According to r2SCAN+rVV10, the reaction HfCp2Me2 → Hf(C5H5)2Me* + Me* (HfCp2Me2 = bis(cyclopentadienyl)dimethylhafnium) on clean Cu(111) (A = 0.88 nm² per cell) has a Hf-C distance at the transition state (a bond that the reaction breaks) of 2.75 Å and a lower bound on the transition state's imaginary frequency of 26 cm-1.